Calculations on type-I clathrate Ba4Cu3Si20 with DFT (r2SCAN) yield a magnetic moment of 0.00 μB per atom.